Within r2SCAN+U, VNiO3 in No. 5 is found to have a magnetisation of 0.71 T and a lead of parallel spins over the best other order of 1 meV per magnetic atom.